Within DFT (r2SCAN), Si: silicon with 1 B and 2 O added, and 2 Si removed, in charge state −1, structure 9dbece is found to have a relative energy (starting structure = 0) of -1.60 eV. SiC: 4H-SiC with 2 Al, 1 C and 1 N added, and 2 Si removed, in charge state −2, structure 881bb1 was studied in DFT (r2SCAN), where its relative energy (starting structure = 0) equals -1.40 eV. HfO2: polar orthorhombic HfO2 with 3 Si and 1 H added, and 3 Hf removed, in charge state −1, structure 4dce68 was studied in DFT (r2SCAN), where its relative energy (starting structure = 0) equals -2.60 eV.